Task: estimate the r2SCAN+rVV10//rev-vdW-DF2 result for the reaction RhF6* → RhF5* + F* on Si-terminated MnP-type RhSi(011) (axes b < a < c) precovered with 7.6 CH3 per nm² (1.58 nm² cell) (remark: the same calculation in rev-vdW-DF2 missed its lab check on clean surfaces' barriers; the layer rearranges into a higher form than its reference, and a lower one may exist; the search may have missed a lower arrangement of the layer).
Answer: activation energy (Ea) relative to the adsorbed reactant state 0.28 eV and transition-state destabilization relative to the clean surface, both energies referenced to the gas (positive = less stable) 1.59 eV

Q: What does rev-vdW-DF2 give for the reaction Ir(MeCp)(cod)* → Ir(cyclo[CCH2CH2CHCHCH2CH2CH])(MeCp)* + H* on Ir(100) (cod: 1,5-cyclooctadiene) (remark: this method missed its lab check)?
A: The activation energy (Ea) relative to the adsorbed reactant state is 0.65 eV and the ETS − E(gas-phase reactant) is -1.06 eV.

Task: estimate the r2SCAN+rVV10//rev-vdW-DF2 result for CO2* dissociation to CO* + O* on the RuAl(110) surface exposing both Al and Ru (remark: the same calculation in rev-vdW-DF2 missed its lab check; the slab's lower magnetic state isn't used).
Answer: activation energy (Ea) relative to the adsorbed reactant state 0.15 eV and ETS − E(gas-phase reactant) -0.65 eV

Q: What does rev-vdW-DF2 give for CH2CHC* dissociation to CHCHC* + H* on the Ti5Si3(0001) surface exposing both Si and Ti (remark: this method missed its lab check; the program warned about an electronic state)?
A: The activation energy (Ea) relative to the adsorbed reactant state is 0.74 eV.

Task: estimate the optB88-vdW//rev-vdW-DF2 result for the reaction Si3H8* → SiH3SiH2* + SiH3* on Si-terminated CoSi2(111) precovered with 3.4 acac per nm² (1.49 nm² cell, acac: acetylacetonate) (remark: the same calculation in rev-vdW-DF2 missed its lab check on clean surfaces' barriers; the layer has a lower arrangement that the search missed; the barrier may be too low, as DFT didn't follow the whole path).
Answer: activation energy (Ea) relative to the adsorbed reactant state 1.21 eV and ETS − E(gas-phase reactant) 0.70 eV

Task: estimate the r2SCAN+rVV10//rev-vdW-DF2 result for the PH2* → PH* + H* step on a η2-CuAl(001) slab with Al/Cu termination, Miller indices referred to axes b < c < a (remark: the same calculation in rev-vdW-DF2 missed its lab check).
Answer: activation energy (Ea) relative to the adsorbed reactant state 1.07 eV

Q: What does RPBE//rev-vdW-DF2 give for the reaction Al(dmap)(CH3)2* → Al(CH3)2* + dmap* on Ni(111) (dmap: 1-dimethylamino-2-propoxide) (remark: a pose with a barely broken bond is lower; only an estimate, as no saddle converged; further bonds break past the saddle; the reactant is unbound in this method, so this means little)?
A: The activation energy (Ea) relative to the adsorbed reactant state is 1.68 eV.

Task: estimate the rev-vdW-DF2 result for the elementary step HCOOH* → HCOO* + H* on CH2CHCH2-covered Mo(110) with 2.7 preadsorbed CH2CHCH2 per nm² (1.12 nm² cell) (remark: this method missed its lab check on clean surfaces' barriers; further bonds break past the saddle).
Answer: activation energy (Ea) relative to the adsorbed reactant state 0.38 eV, ETS − E(separately adsorbed products) 1.66 eV and transition-state destabilization relative to the clean surface, both energies referenced to the gas (positive = less stable) -0.04 eV

Task: estimate the optB88-vdW//rev-vdW-DF2 result for the fragmentation of surface-bound Ni(CH2CHCH2)2 into Ni(CH2CHCH2) and CH2CHCH2 adsorbates on Si-terminated NiSi2(111) after preadsorption of 7.8 × 10¹⁴ H atoms/cm² (1.15 nm² cell) (remark: the same calculation in rev-vdW-DF2 missed its lab check on clean surfaces' barriers; the layer rearranges into a higher form than its reference, and a lower one may exist).
Answer: activation energy (Ea) relative to the adsorbed reactant state 0.37 eV

Q: What does optB88-vdW//rev-vdW-DF2 give for Rh(CH2CHCH2)(CO)2* → Rh(CH2CHCH2)(CO)* + CO* on Rh(100) (remark: the same calculation in rev-vdW-DF2 missed its lab check; it probably has a faster way to split)?
A: The activation energy (Ea) relative to the adsorbed reactant state is 0.09 eV and the ETS − E(gas-phase reactant) is -3.50 eV.

Q: What does r2SCAN+rVV10//rev-vdW-DF2 give for Al(C2H5)Br2* → Al(C2H5)Br* + Br* over the clean Al-terminated D023-ZrAl3(110) surface (remark: the same calculation in rev-vdW-DF2 missed its lab check)?
A: The activation energy (Ea) relative to the adsorbed reactant state is 0.05 eV and the ETS − E(gas-phase reactant) is -2.14 eV.

Q: What does r2SCAN+rVV10//rev-vdW-DF2 give for the reaction Si3H8* → SiH3SiHSiH3* + H* on Co/Si-terminated CoSi(100) precovered with 1.9 (Cp) per nm² (1.56 nm² cell) (remark: the same calculation in rev-vdW-DF2 missed its lab check on clean surfaces' barriers; an adsorbate has partly split; an adsorbed state may be short-lived; it may split as it lands; the slab's lower magnetic state isn't used)?
A: The activation energy (Ea) relative to the adsorbed reactant state is 0.38 eV.

Task: estimate the optB88-vdW//rev-vdW-DF2 result for CH3CHCH3* → CH3CHCH2* + H* on Al/Cu-terminated θ-CuAl2(101) (remark: the same calculation in rev-vdW-DF2 missed its lab check).
Answer: activation energy (Ea) relative to the adsorbed reactant state 1.48 eV

Q: What does RPBE//rev-vdW-DF2 give for CH3C(O)CC(CH3)O(ads) → CH3CCC(CH3)O(ads) + O(ads) over O-precovered (5.9 per nm²) Al/Rh-terminated RhAl(110) (1.01 nm² cell) (remark: the surface itself rearranges)?
A: The activation energy (Ea) relative to the adsorbed reactant state is 1.00 eV, the ETS − E(separately adsorbed products) is 1.08 eV and the transition-state destabilization relative to the clean surface, both energies referenced to the gas (positive = less stable) is 0.04 eV.

Task: estimate the r2SCAN+rVV10//rev-vdW-DF2 result for the reaction TiCpCl3* → TiCl3* + (Cp)* on Si-terminated C54-TiSi2(111) precovered with 13.9 H per nm² (1.36 nm² cell) (remark: the same calculation in rev-vdW-DF2 missed its lab check on clean surfaces' barriers; the surface itself rearranges; may include a further rebuilding of the surface; the path may rise further; a lower path may have been missed; only an estimate, as no saddle converged).
Answer: activation energy (Ea) relative to the adsorbed reactant state 2.07 eV and ETS − E(gas-phase reactant) 1.47 eV

Q: What does RPBE//rev-vdW-DF2 give for the reaction MoHCp2* → MoH(Cp)* + (Cp)* on Mo/Si-terminated tetragonal MoSi2(110)?
A: The activation energy (Ea) relative to the adsorbed reactant state is 0.46 eV.

Q: What does r2SCAN+rVV10//rev-vdW-DF2 give for *AlH(CH3)Cl → *AlHCl + *CH3 on the Al-terminated (10-11) facet of Ni2Al3 (remark: the same calculation in rev-vdW-DF2 missed its lab check)?
A: The activation energy (Ea) relative to the adsorbed reactant state is 0.89 eV and the ETS − E(gas-phase reactant) is -1.55 eV.

Q: What does RPBE//rev-vdW-DF2 give for AlCl3* → AlCl2* + Cl* on Al-precovered Al/Ir-terminated IrAl(110) (3.9 Al/nm²) (1.02 nm² cell) (remark: it may split as it lands)?
A: The activation energy (Ea) relative to the adsorbed reactant state is 0.68 eV.

Q: What does r2SCAN+rVV10//rev-vdW-DF2 give for the reaction CH3CH2CHC* → CH3CHCHC* + H* on Pt(111) (remark: the same calculation in rev-vdW-DF2 missed its lab check)?
A: The activation energy (Ea) relative to the adsorbed reactant state is 0.91 eV.

Q: What does rev-vdW-DF2 give for SiCl2I* dissociation into SiCl2* + I* on ScSi(010) (Sc/Si termination, c < a < b setting) (remark: this method missed its lab check; further bonds break past the saddle)?
A: The activation energy (Ea) relative to the adsorbed reactant state is 0.11 eV.

Q: What does RPBE//rev-vdW-DF2 give for Hf(NH3)F3* dissociation into HfF3* and NH3* on the Hf/N-terminated HfN(100) surface?
A: The activation energy (Ea) relative to the adsorbed reactant state is 0.41 eV.

Q: What does RPBE//rev-vdW-DF2 give for the reaction SiH3N(CH3)2* → N(CH3)2* + SiH3* on Ni/Si-terminated NiSi(111) precovered with 1.9 (EtCp) per nm² (1.54 nm² cell) (remark: the reactant is unbound in this method, so this means little)?
A: The activation energy (Ea) relative to the adsorbed reactant state is 0.22 eV.

Task: estimate the optB88-vdW//rev-vdW-DF2 result for the reaction C2H2* → 2 CH* on Al/Co-terminated CoAl(110) precovered with 4.4 AlCl per nm² (0.91 nm² cell) (remark: the same calculation in rev-vdW-DF2 missed its lab check on clean surfaces' barriers; the barrier may be too high, as the path starts above the reactants' lowest state).
Answer: activation energy (Ea) relative to the adsorbed reactant state 1.74 eV, ETS − E(separately adsorbed products) 1.29 eV and transition-state destabilization relative to the clean surface, both energies referenced to the gas (positive = less stable) 0.14 eV

Q: What does r2SCAN+rVV10//rev-vdW-DF2 give for Ta(HCl)NCl3(ads) → TaNCl3(ads) + HCl(ads) on ε-TaN(10-11) (N termination) (remark: the same calculation in rev-vdW-DF2 missed its lab check; a reactant or product has no intact minimum)?
A: The activation energy (Ea) relative to the adsorbed reactant state is 0.16 eV.